Q: What does PBEsol on HSE06 geometries give for Lu on Hf's site next to Lu on Hf's site in monoclinic HfO2 [P21/c] (charge -1, spin 1/2, about C1 symmetry, nucleus: O with 2 Hf at 2.00 to 2.09 Å and 1 Lu at 2.16 Å, 2.81 Å from the atom with the most spin) (remark: this charge is never the stable one)?
A: The ¹⁷O A_iso is -4.63 MHz, the uniaxial hyperfine constant b of the oxygen-17 nucleus (A∥ = a + 2b) is -7.66 MHz, the ¹⁷O NQCC is 1.14 MHz and the spin density integrated over the atom's Voronoi cell is 0.048 electrons.